First-principles data

A neutral vacant O site (site 2 of 8) in Mg₃In₂SnO₈ (space group No. 8) (28-atom cell, from the pure elements) was studied in r2SCAN meta-GGA, where its formation enthalpy equals 4.80 eV.
A neutral Sc-on-Y antisite in YScInAl (space group P4mm) (32-atom cell, from the pure elements) was studied in PET-MAD-S 1.6 (machine-learned potential), where its formation enthalpy equals 0.24 eV.
Neutral N at an interstitial site in Y₆Sb₅Se (space group No. 12) (36-atom cell, from the pure elements) was studied in HSE06 hybrid DFT (remark: doubtful: it includes the strain energy of another functional's geometry), where its formation enthalpy equals 0.46 eV.
Within SevenNet-0 (machine-learned potential), a neutral vacant Ag site in TiAgAl₂ (space group No. 99) (32-atom cell, from the pure elements) is found to have a formation enthalpy of 0.95 eV.
Within HSE06 hybrid DFT, neutral H at an interstitial site in NaCaYF₆ (space group No. 143) (27-atom cell, from the pure elements) (remark: doubtful: it includes the strain energy of another functional's geometry) is found to have a formation enthalpy of 2.95 eV.
Neutral H at an interstitial site in Ag₉Cu₃Sn₄ (space group No. 6) (32-atom cell, from the pure elements) was studied in r2SCAN meta-GGA, where its formation enthalpy equals 0.72 eV.
A neutral Tl-on-At antisite defect in TlAt (thallium astatide) (space group No. 225) (32-atom cell, Tl-rich) was studied in r2SCAN meta-GGA (remark: doubtful: the cell's symmetry or starting geometry may have kept it from a lower structure), where its formation enthalpy equals 1.78 eV.
Within r2SCAN meta-GGA, a neutral vacant Ti site in TiAuIn₂ (space group No. 123) (32-atom cell, from the pure elements) is found to have a formation enthalpy of 0.77 eV.
Within DFT (PBEsol), a neutral vacant P site (site 1 of 2) in BaCdP₂O₇ (barium cadmium pyrophosphate) (space group No. 2) (44-atom cell, from the pure elements) is found to have a formation enthalpy of 10.42 eV.
A neutral Pd-on-Ga antisite defect in Pd₃Cu₃Ga₂ (space group No. 47) (32-atom cell, from the pure elements) was studied in SevenNet-0 (machine-learned potential), where its formation enthalpy equals 0.75 eV.
Within DFT (PBEsol), a neutral Bi-on-Au antisite defect (site 2 of 4) in Au₈Cu₄Bi (space group No. 12) (26-atom cell, from the pure elements) is found to have a formation enthalpy of 0.23 eV.
A neutral vacant Cr site in Ta₂CrC₃ (space group No. 164) (48-atom cell, from the pure elements) was studied in r²SCAN+rVV10 (remark: doubtful: it includes the strain energy of another functional's geometry), where its formation enthalpy equals 4.05 eV.
A neutral vacant Ni site (site 4 of 5) in VNi₁₄Si (space group No. 123) (32-atom cell, from the pure elements) was studied in PET-OMat-S (machine-learned potential), where its formation enthalpy equals 1.35 eV.
A neutral Hf-on-Ge antisite defect in HfGe₃Si₂N₈ (space group No. 160) (28-atom cell, from the pure elements) was studied in r2SCAN meta-GGA (remark: doubtful), where its formation enthalpy equals -2.97 eV.
Within DFT-LDA, a neutral vacant Cu site in Ag₂CuSiS₄ (space group No. 82) (32-atom cell, from the pure elements) (remark: doubtful: it includes the strain energy of another functional's geometry) is found to have a formation enthalpy of 1.59 eV.
Within HSE06 hybrid DFT, a neutral vacant Ir site in Ti₂IrGe₂ (space group No. 128) (40-atom cell, from the pure elements) (remark: doubtful: it includes the strain energy of another functional's geometry) is found to have a formation enthalpy of 2.50 eV.